[r2SCAN+rVV10 with HSE06 band edges] Fm-3m SrS(100) on Fm-3m SrSe(100): valence offset (film less substrate) = -0.781 eV, conduction offset (film less substrate) = -0.304 eV
[r2SCAN+rVV10] MgBr2 (0001) deposited on hexagonal ZnS (0001)A [4H polytype]: work of separation = 0.129 J/m², shortest distance across = 3.56 Å, interface dipole = -0.0557 eV
[r²SCAN] ScSi deposited on CdS (0001): interface energy = -1.21 J/m²
[r²SCAN] Hf3P (112) (Cmcm): work function = 3.91 eV